Simulation summary

Crystal & Case & Functional & Remark & Core-level O 1s binding-energy shift (relative to its element's mean in the defect-free film, mean over the 5 sites where it's bonded to 2 In and 1 Ga) [eV] & Core-level O 1s binding-energy shift (relative to its element's mean in the defect-free film, mean over the 4 sites where it's bonded to 2 In and 2 Ga) [eV] & Core-level O 1s binding-energy shift (relative to its element's mean in the defect-free film, mean over the 3 sites where it's bonded to 1 In and 2 Ga) [eV] \\
\hline
amorphous InGaO_x (In/Ga = 1/2) & random atom, defect-free & LAK ΔSCF on r2SCAN geometries & not checked against measurements; a learned potential made the glass & -0.16 & -0.13 & -0.09 \\